Simulation summary

At the r2SCAN+rVV10 level, an F atom (bonded to C) of intact adsorbed CH2F2 on Ru(0001)-(2×2) with 0.25 ML of O in hcp sites (coverage 0.99 per nm²) shows an internuclear distance of the fluorine-carbon bond of 1.34 Å and a height h above the top non-H atom of the adsorbate-free slab of 3.3 Å. At the r2SCAN+rVV10 level, an F atom (bonded to C, and to Zr of the surface) of intact adsorbed hexafluorobutadiene on hydroxylated monoclinic ZrO2(-111), with 4.5 bridging OH per nm² (coverage 0.75 per nm²) shows an internuclear distance of the fluorine-carbon bond of 1.46 Å, a d(F–Zr_surf) of 2.39 Å and a height h above the top non-H atom of the adsorbate-free slab of 0.9 Å. According to r2SCAN+rVV10, an F atom (bonded to C; 2.3 Å above the adsorbate-free surface's top heavy atom; one of 3 alike) of intact adsorbed hexafluoroacetylacetone (enol) on clean (110) surface of GaAs (coverage 0.74 per nm²) has an internuclear distance of the fluorine-carbon bond of 1.34 Å.